First-principles data

Formula & Case & Method & Remark & Result \\
\hline
SiHF$_{3}$* → SiF$_{3}$* + H* on Pt(111) & - & rev-vdW-DF2 & this method missed its lab check; the path may rise further; it probably has a faster way to split; only an estimate, as no saddle converged & E$_{TS}$ − E$_{IS}$, with the adsorbed reactant as initial state 0.37 eV; transition-state level on the energy profile, with the gas-phase reactant as zero 0.15 eV \\
surface step CpRh(cod)* → Rh(cyclo[CCHCHCHCH])(cod)* + H* on the Rh(100) surface & cod: 1,5-cyclooctadiene & RPBE//rev-vdW-DF2 & - & E$_{TS}$ − E$_{IS}$, with the adsorbed reactant as initial state 0.87 eV; transition-state level on the energy profile, with the gas-phase reactant as zero 0.59 eV \\
reaction Si3H8* → SiH3SiHSiH3* + H* on Si-terminated tetragonal MoSi2(112) precovered with 3.6 (Cp) per nm² & 1.65 nm² of surface per periodic cell & r2SCAN+rVV10//rev-vdW-DF2 & the same calculation in rev-vdW-DF2 missed its lab check on clean surfaces' barriers; the barrier may be too high, as the path starts above the reactants' lowest state; the layer rearranges into a higher form than its reference, and a lower one may exist; the search may have missed a lower arrangement of the layer & E$_{TS}$ − E$_{IS}$, with the adsorbed reactant as initial state 1.32 eV; transition-state level on the energy profile, with the gas-phase reactant as zero 0.90 eV \\
the reaction Zr(N(CH3)2)(Cp)* → Zr(N(CH3)2)* + (Cp)* on Al-terminated D023-ZrAl3(110) & - & optB88-vdW//rev-vdW-DF2 & the same calculation in rev-vdW-DF2 missed its lab check & E$_{TS}$ − E$_{IS}$, with the adsorbed reactant as initial state 2.19 eV \\
the reaction Ni(tmeda)Cl2* → Ni(tmeda)Cl* + Cl* on Ni/Si-terminated NiSi(111) precovered with 3.9 I per nm² & 1.54 nm² cell, tmeda: tetramethylethylenediamine & optB88-vdW//rev-vdW-DF2 & the same calculation in rev-vdW-DF2 missed its lab check on clean surfaces' barriers & E$_{TS}$ − E$_{IS}$, with the adsorbed reactant as initial state 0.35 eV \\
the reaction Si3H8* → SiH3SiH2* + SiH3* on Si-terminated CoSi2(111) precovered with 3.4 (EtCp) per nm² & 1.49 nm² cell & optB88-vdW//rev-vdW-DF2 & the same calculation in rev-vdW-DF2 missed its lab check on clean surfaces' barriers; the layer has a lower arrangement that the search missed; only an estimate, as no saddle converged & E$_{TS}$ − E$_{IS}$, with the adsorbed reactant as initial state 3.06 eV; transition-state level on the energy profile, with the gas-phase reactant as zero 2.43 eV \\
H atom transfer from adsorbed CHNH$_{2}$ to the Si-terminated Mo$_{5}$Si$_{3}$(110) surface, leaving CNH$_{2}$* & - & r2SCAN+rVV10//rev-vdW-DF2 & the same calculation in rev-vdW-DF2 missed its lab check & E$_{TS}$ − E$_{IS}$, with the adsorbed reactant as initial state 0.72 eV \\
the reaction Al(C2H5)2Cl* → Al(C2H5)2* + Cl* on Al/Cu-terminated θ-CuAl2(101) & - & RPBE//rev-vdW-DF2 & - & E$_{TS}$ − E$_{IS}$, with the adsorbed reactant as initial state 0.11 eV; transition-state level on the energy profile, with the gas-phase reactant as zero -0.29 eV \\